Q: What does DFT-HSE06 give for the (101) surface of Ba3In2O4S2 in I4/mmm (8.4 Å film)?
A: The surface energy is 0.70 J/m^2.

Q: What does mBEEF give for a (110)-oriented Sn2InSb surface in I-42d (4.6 Å thick layer) (remark: doubtful: it includes the strain energy of another functional's geometry)?
A: The surface energy is 0.49 J/m^2.